Calculated properties

CdAlBiTe(11-20) surface (R3m)
functional: r2SCAN+rVV10
surface energy σ: 0.45 J/m²

Hf3TaN2(112) surface (Cmcm)
functional: r2SCAN meta-GGA
surface energy σ: 2.50 J/m²

Sr2Ni5Zn5(110) surface (Cmmm), spin-restricted
functional: r2SCAN meta-GGA
surface energy σ: 1.13 J/m²

Ti2Nb3Mo4(01-11) surface (P-3m1)
functional: r2SCAN+rVV10
surface energy σ: 3.04 J/m²

LiSn(211) surface (Fd-3m)
functional: r2SCAN+rVV10
surface energy σ: 0.23 J/m²

Na3HgF7(021) surface (Cm)
functional: r2SCAN meta-GGA
remark: may be polar
surface energy σ: 0.32 J/m²

YTaN2(010) surface (Pnma)
functional: r2SCAN meta-GGA
surface energy σ: 2.13 J/m²

Ni3PtAl4(110) surface (P4/mmm), spin-restricted
functional: r2SCAN meta-GGA
surface energy σ: 1.57 J/m²

pyrite-type SnN2(210) surface
functional: r2SCAN meta-GGA
surface energy σ: 1.80 J/m²

Bi2O2Se (I4/mmm), (101) surface
functional: r2SCAN meta-GGA
surface energy σ: 0.45 J/m²

SrLaMnSbO6(001) surface (Pc)
functional: r2SCAN meta-GGA
remark: may be polar
surface energy σ: 1.26 J/m²

CdBeTe2(110) surface (I-42d)
functional: r2SCAN meta-GGA
surface energy σ: 0.33 J/m²